| formula | symmetry | system | theory | remark | result |
|---|---|---|---|---|---|
| monoclinic Al3As6Ga5P2 | Pm | neutral phosphorus-site vacancy (V(P)) (next to 2 Al and 2 Ga), 32-atom host supercell | r²SCAN | - | mean radial shift ⟨Δr⟩ of the defect's first neighbours (negative if inward) -0.118 Å; maximum host-atom displacement 0.404 Å |
| Hf2TiMo9 | Immm | - | HSE | - | computed band gap 0.00 eV |
| orthorhombic GeNb2SiW | Pmc21 | - | GGA-PBEsol | - | average volume per atom 15.5 Å3/atom |
| trigonal AlAs3Ga2 (10-10) surface | P31m | 6.0 Å thick | r²SCAN | - | specific surface energy 0.76 J m⁻² |
| Ca3InN3 | Cmcm | (001) surface, 7.5 Å film | HISS | - | computed smallest valence-to-conduction band gap at the same k-point 1.554 eV |
| rhombohedral C4Hf2TiW (11-20) surface | R3m | 4.7 Å thick | r²SCAN | - | electronic density of states near the Fermi level (within about 0.2 eV) 0.422 states/eV per atom |
| Zn2SnSiAs4 | I-42m | - | PET-OMat-S (machine-learned potential) | - | single-crystal elastic constant C44 45.11 GPa; Poisson's ratio (Hill) 0.258; speed of sound (longitudinal, polycrystalline) 4.576 km/s; polycrystalline transverse sound velocity 2.614 km/s; Θ_D (elastic) 299.2 K |
| orthorhombic CoCr5 | Cmmm | - | r²SCAN | doubtful: it includes the strain energy of another functional's geometry | formation energy 0.15 eV per atom |
| orthorhombic K2O4PTl | Imm2 | - | GGA-PBEsol | - | formation energy -2.00 eV per atom |
| orthorhombic Mo3TaTi (010) surface | Fmm2 | 9.1 Å thick | GGA-PBEsol | - | specific surface energy 2.71 J m⁻² |
| monoclinic Bi2Br2MgMnS4 | C2/m | - | r²SCAN | not the ground state | formation energy -1.02 eV per atom |
| cubic P3Pd | Im-3 | substitutional selenium impurity at the phosphorus site (Se(P)), substitution level 1/24 | HSE | doubtful: it includes the strain energy of another functional's geometry | energy of substitution 0.84 eV |
| monoclinic HfSi4TiW2 | Pm | substitutional aluminum impurity at the silicon site (Al(Si)) (site 1 of 4), substitution level 1/16 | MACE-MPA-0 (machine-learned potential) | doubtful: it relaxed to a cell whose proportions differ from the given one's by over 8% | energy of substitution -0.26 eV |
| MoPt4 | I4/m | (100) surface, 12.4 Å film | HSE | - | computed band gap 0.00 eV |
| tetragonal AlLiSe2 (110) surface | I-42d | 6.2 Å thick | LAK | - | EA 3.20 eV |
| orthorhombic BeSiN2 | Pna21 | Mn substituting for Si, 1 in 8 | HSE | - | computed largest energy gap near the Fermi level 1.994 eV; computed HOMO-LUMO gap 1.994 eV; total spin moment per cell 3 μ_B; largest local spin magnetic moment μ_spin 2.673 μ_B |
| tetragonal CN5NbZr5 | P4/mmm | substitutional antimony impurity at the niobium site (Sb(Nb)), substitution level 1/4 | MACE-MPA-0 (machine-learned potential) | - | energy of substitution 4.77 eV |
| monoclinic Ca2O5Te | C2/c | neutral antisite tellurium on the calcium sublattice (Te(Ca)), 32-atom host supercell | HSE | - | computed largest energy gap near the Fermi level 2.349 eV; computed HOMO-LUMO gap 2.349 eV |
| rhombohedral AuCuSn2 | R-3 | - | r²SCAN | - | electronic density of states near the Fermi level (within about 0.4 eV) 0.331 states/eV per atom |
| orthorhombic MoNi2Pt | Pnma | substitutional gold impurity at the platinum site (Au(Pt)), substitution level 1/8 | HSE | doubtful: it includes the strain energy of another functional's geometry | energy of substitution 1.33 eV |
| A15 Nb3Pt | Pm-3n | substitutional lutetium impurity at the platinum site (Lu(Pt)), substitution level 1/8 | GGA-PBEsol | - | electronic density of states near the Fermi level (within about 0.4 eV) 1.035 states/eV per atom |
| triclinic GeSi7 | P1 | substitutional aluminum impurity at the silicon site (Al(Si)) (site 6 of 14), substitution level 1/28 | HSE | - | computed largest energy gap near the Fermi level 0.896 eV; computed HOMO-LUMO gap 0.000 eV |
| hexagonal C2CuGaHf4 | P-6m2 | neutral hafnium-site vacancy (V(Hf)) (site 1 of 2), 32-atom host supercell | HISS | - | electronic density of states near the Fermi level (within about 0.4 eV) 0.375 states/eV per atom |
| CHf2Pb MAX phase (11-20) surface | - | 6.7 Å thick | r²SCAN | - | electronic density of states near the Fermi level (within about 0.2 eV) 0.516 states/eV per atom |